Simulation summary

Q: What does DFT-HSE06 give for H on the O site in bromellite (BeO) (defect charge of +1)?
A: The distance from H to Be (the 3 nearest Be) is 1.76 Å, the stretching force constant between H and Be (the 3 nearest Be) is -0.9 eV/Å², the distance from H to Be (the 4th nearest Be) is 1.92 Å and the stretching force constant between H and Be (the 4th nearest Be) is -1.5 eV/Å².